First-principles data

ordered Sc0.5Ga0.5N [P-4m2], +1.5% uniaxial strain along [100] / DFT-LDA / mean electron mass: 0.34 m_e
Ag2O [P-3m1], on the lattice of Ag2F / DFT-LDA / density of states at the Fermi level: 1.105 states/eV per atom / mean Fermi velocity: 1.958 10⁵ m/s
magnesium thallium carbide (MgTl2C2) [P-3m1] / rSCAN / calculated band gap: 0.00 eV
wurtzite GaN [P63mc] / r2SCAN meta-GGA / calculated band gap: 2.35 eV; vs experiment: band gap = 3.39 eV (wurtzite, 298 K)
Nb-W-Co compound NbWCo6 [P-6m2] / rSCAN / density of states within about 0.2 eV of the Fermi level: 0.887 states/eV per atom
KNaMgF4 [I4mm], -2.4% biaxial strain in the (001) plane / HSE06@PBE / calculated smallest direct gap: 8.690 eV
YSc3In3N7 [R3m] / PET-OMAD-S (machine-learned potential) / volume: 12.2 Å³/atom
ordered W0.5Mo0.5Te2 [P-6m2] / optB88-vdW (remark: doubtful) / hole mass (harmonic mean over directions): 1.251 m_e
barium lead zirconium oxide (BaPbZr2O6) [Pmm2], +1% biaxial strain in the (001) plane / PW91 / energy relative to the unstrained cell: 2.411 meV/atom / mean in-plane stress, positive in tension: 2.615 GPa
copper bismuth telluride (CuBiTe2) [R-3m] / r2SCAN meta-GGA / lattice constant a: 4.245 Å / lattice constant c: 20.69 Å / density: 8.141 g/cm³ / mean distance to the nearest neighbour: 2.929 Å
Al3PAs2 [P63mc] / DFT (PBEsol) / volume: 22.0 Å³/atom
Ir-Cu compound IrCu2 [P-3m1], -1.5% biaxial strain in the (0001) plane / CHGNet 0.3.0 (machine-learned potential) / lowest optical phonon at the zone centre (negative if imaginary): 71.44 cm⁻¹
yttrium niobium oxide (Y3NbO7) [Cmmm] / DFT (PBE) / calculated smallest direct gap: 2.794 eV
Al2InGaO6 [R3] / DFT (PBEsol) / shear modulus (Hill average): 101.3 GPa / Young's modulus (Hill average): 262.0 GPa / elastic constant C11: 383.2 GPa / elastic constant C12: 168.1 GPa / elastic constant C13: 118.1 GPa
titanium oxide (TiO2) [P42/nmc], on the lattice of HfO2 / GLLB-SC / calculated smallest direct gap: 3.856 eV; vs experiment: unstrained TiO2 (anatase, I41/amd): smallest direct gap = 3.5 eV
samarium nickel phosphide (SmNiP) [P63/mmc] / DFT (PBE) / volume: 17.8 Å³/atom